Calculated properties

* V5Al2 (C2/m): PET-OMat-S (machine-learned potential) (remark: without LO-TO splitting) highest zone-center phonon frequency 358 cm⁻¹
* orthorhombic diantimony tritelluride (Fdd2): PET-MAD-S 1.6 (machine-learned potential) (remark: without LO-TO splitting) highest zone-center phonon frequency 165 cm⁻¹ [experiment: Sb2Te3 (rhombohedral): highest zone-centre phonon 165 cm⁻¹ (A1g mode)]
* orthorhombic ScZr2Co (Pnma): MACE-MPA-0 (machine-learned potential) (remark: without LO-TO splitting) highest zone-center phonon frequency 218 cm⁻¹
* monoclinic Pd8As2P (C2/m): PET-MAD-S 1.6 (machine-learned potential) (remark: without LO-TO splitting) highest zone-center phonon frequency 278 cm⁻¹
* cubic Y2CoZn (Fm-3m): MACE-MPA-0 (machine-learned potential) (remark: without LO-TO splitting) highest zone-center phonon frequency 145 cm⁻¹
* tetragonal Ga4NAs2Sb (I-42m): PET-OMat-S+D3(BJ) (machine-learned potential) (remark: without LO-TO splitting) highest zone-center phonon frequency 523 cm⁻¹
* rhombohedral Mg4Pt2Ag (R-3m): PET-MAD-S 1.6 (machine-learned potential) (remark: without LO-TO splitting) highest zone-center phonon frequency 300 cm⁻¹
* MgTlO6I (P312): SevenNet-0 (machine-learned potential) (remark: without LO-TO splitting) highest zone-center phonon frequency 637 cm⁻¹
* tetragonal Ta2NbMo5 (I4/mmm): GGA-PBEsol (remark: without LO-TO splitting) highest zone-center phonon frequency 265 cm⁻¹
* tetragonal Ti3Ni5 (P4/mmm): SevenNet-l3i5 (machine-learned potential) (remark: without LO-TO splitting) highest zone-center phonon frequency 291 cm⁻¹
* RuPdGa2 (Fm-3m): GGA-PBEsol (remark: without LO-TO splitting) highest zone-center phonon frequency 196 cm⁻¹
* cubic Hf4AuS8 (F-43m): PET-OMat-S (machine-learned potential) (remark: without LO-TO splitting) highest zone-center phonon frequency 379 cm⁻¹
* rhombohedral CaSnN2 (R-3m): GGA-PBEsol (remark: without LO-TO splitting) highest zone-center phonon frequency 559 cm⁻¹
* Sc2Te3 (C2/m): GGA-PBEsol (remark: without LO-TO splitting) highest zone-center phonon frequency 257 cm⁻¹
* monoclinic YCuSTe (P21/c): GGA-PBEsol (remark: without LO-TO splitting) highest zone-center phonon frequency 308 cm⁻¹
* tetragonal Pd4Au4Ag (I4/mmm): PET-MAD-S 1.6 (machine-learned potential) (remark: without LO-TO splitting) highest zone-center phonon frequency 167 cm⁻¹
* Rh3Sn4 (C2/m): GGA-PBEsol (remark: without LO-TO splitting) highest zone-center phonon frequency 226 cm⁻¹
* cubic Nb3Ga2C (P4132): PET-OMAD-S (machine-learned potential) (remark: without LO-TO splitting) highest zone-center phonon frequency 668 cm⁻¹
* tetragonal ordered Sr0.8Ca0.2O (I4/m): rigid-ion Morse (force field) (remark: without LO-TO splitting) highest zone-center phonon frequency 436 cm⁻¹
* triclinic MnAs2F12 (P-1): rVV10 (remark: without LO-TO splitting) highest zone-center phonon frequency 698 cm⁻¹
* tetragonal RuRh3 (I4/mmm): PET-OMAD-S (machine-learned potential) (remark: without LO-TO splitting) highest zone-center phonon frequency 228 cm⁻¹
* rhombohedral FeCoNi3 (R3m): PET-OMat-S (machine-learned potential) (remark: without LO-TO splitting) highest zone-center phonon frequency 290 cm⁻¹
* hexagonal lutetium scandium oxide (P63/mmc): SevenNet-l3i5+D3(BJ) (machine-learned potential) (remark: without LO-TO splitting) highest zone-center phonon frequency 634 cm⁻¹
* hexagonal Mg2Co3Ga (P63/mmc): PET-OMat-S (machine-learned potential) (remark: without LO-TO splitting) highest zone-center phonon frequency 307 cm⁻¹
* tetragonal InAu7Ge2 (I4/mmm): MACE-MPA-0 (machine-learned potential) (remark: without LO-TO splitting) highest zone-center phonon frequency 145 cm⁻¹
* LaZrTe3 (C2/m): GGA-PBEsol (remark: without LO-TO splitting) highest zone-center phonon frequency 208 cm⁻¹
* WTi3Mo2C6 (C2/m): GGA-PBEsol (remark: without LO-TO splitting) highest zone-center phonon frequency 727 cm⁻¹
* LaYBi2 (R-3m): PET-OMat-S (machine-learned potential) (remark: without LO-TO splitting) highest zone-center phonon frequency 149 cm⁻¹
* monoclinic AuCu2In4 (C2/m): PET-MAD-S 1.6 (machine-learned potential) (remark: without LO-TO splitting) highest zone-center phonon frequency 175 cm⁻¹
* monoclinic Ba2In2Bi2P (C2/m): PET-OMAD-S (machine-learned potential) (remark: without LO-TO splitting) highest zone-center phonon frequency 284 cm⁻¹
* Cd2Zn3STe4 (R3m): GGA-PBEsol (remark: without LO-TO splitting) highest zone-center phonon frequency 303 cm⁻¹
* monoclinic Sn3Ge2Si (Cm): PET-OMAD-S (machine-learned potential) (remark: without LO-TO splitting) highest zone-center phonon frequency 350 cm⁻¹